First-principles data

crystal & space group & theory & interband ε2 (3 eV) & interband ε2 (5 eV) \\
\hline
LuOs2Al10 & Cmcm & r²SCAN & 23 & 11 \\